Simulation summary

formula; space group; theory; result
Pd2HfTaSe6; C2/m; r2SCAN+rVV10; enthalpy of formation -0.87 eV per atom
ZrVSbO7; P-1; r2SCAN+rVV10; enthalpy of formation -2.60 eV per atom
Na7BiSn2O10; C2; r2SCAN+rVV10; mean atomic volume 12.2 Å^3/atom
RbAg(NO3)F; Pnn2; r²SCAN; "density ρ 3.99 g/cc; E_compound − E_competing phases 28 meV atom⁻¹; cohesion energy 3.60 eV per atom"